Task: estimate the r2SCAN+rVV10 result for interstitial Ti in BiSbTe3 (P2/m) (an ordered alloy).
Answer: Bader charge on Ti for defect charge state q = +3 1.43 e and Bader charge on Ti for defect charge state q = 0 1.26 e